DFT results

Ta₆V₃O₁₁ in P-3m1
functional: r²SCAN+U with the gap of HSE06, with independent particles
Im(ñ) of the film at 365 nm: 1.32
real part of the film's complex refractive index at 365 nm: 3.77

AgGa₃Sb₂Te₂ in P-4m2
functional: r²SCAN+rVV10 with the gap of HSE06, with independent particles
Im(ñ) of the film at 365 nm: 1.53
real part of the film's complex refractive index at 365 nm: 3.55

TiTa₃Re₄ in Im-3m
functional: r²SCAN, with independent particles
Im(ñ) of the film at 365 nm: 2.81
real part of the film's complex refractive index at 365 nm: 3.94

Hf₂B₂Bi in P-6m2
functional: r²SCAN, with independent particles
Im(ñ) of the film at 365 nm: 2.41
real part of the film's complex refractive index at 365 nm: 2.61

Hf₂Pt₂InSb in I-42d
functional: r²SCAN+rVV10 with the gap of HSE06, with independent particles
Im(ñ) of the film at 365 nm: 2.84
real part of the film's complex refractive index at 365 nm: 3.89

Tm₆TaO₁₂ in R-3
functional: r²SCAN, with independent particles
Im(ñ) of the film at 365 nm: 0.02
real part of the film's complex refractive index at 365 nm: 1.97

Ge₃TeSe₂ in Pnma
functional: r²SCAN+rVV10 with the gap of HSE06, with independent particles
Im(ñ) of the film at 365 nm: 2.30
real part of the film's complex refractive index at 365 nm: 4.13

Ag₂CuO₄ in P2₁/c
functional: r²SCAN+U with the gap of HSE06, with independent particles
Im(ñ) of the film at 365 nm: 2.25
real part of the film's complex refractive index at 365 nm: 3.18